Computed values

crystal & system & method & length of the shortest hafnium–oxygen bond [angstrom] & distance from Hf to its farthest bonded O neighbor [angstrom] \\
\hline
hydroxylated monoclinic HfO2(-111), with 2.3 terminal OH, 2.3 bridging OH and 2.3 H2O per nm² & surface Hf atom (bonded to 7 O; 2.6 Å below the surface's top heavy atom; one of 9 alike) & r²SCAN+rVV10 & 2.02 & 2.22 \\